| Compound | Symmetry | Theory | Remark | Formation energy [eV per atom] |
|---|---|---|---|---|
| Ti3Zr4HfSi8 | Pm | rev-vdW-DF2 | doubtful: it includes the strain energy of another functional's geometry | -0.8 |
| CrPtAgF6 | P31c | PBE+U | - | -1.9 |